At the LAK on r2SCAN geometries level, an O atom (bonded to 2 Ga and 1 Zn at 1.85 to 1.93 Å) in amorphous multicomponent oxide with In, Ga and Zn cations in a mole ratio of 1:1:2 (pristine, quenched model 6) (remark: such values missed their lab check; a learned potential made the glass) shows an electric quadrupole coupling constant C_Q of the O-17 nucleus of 5.26 MHz.
At the CCSD(T)//ωB97X-D3(BJ) level, the gas-phase dissociative ionization e⁻ + Al(OMe)3 → Al(OMe)2 + OCH3⁺ (rearranged) + 2 e⁻ (remark: not checked against measurements) shows a thermochemical onset at 0 K of 12.11 eV.